Calculated properties

[r2SCAN disordered spins] ZrMnGe (Pnma), transition: Néel: T_N^MFA (disordered-spin method) = 1062 K